oxygen vacancy near the GeO2/Ge(111) interface, 0.6 Å deep in the a-GeO2 layer measured from interface 1, bonded to 2 Ge / HISS (remark: one site in one model; one charge is only metastable; the same calculation in HSE06 missed its lab check) / transition level above valence band of Ge (+1/0): -1.20 eV / transition level above valence band of Ge (0/-1): 1.36 eV / transition level above valence band of Ge (-1/-2): 1.42 eV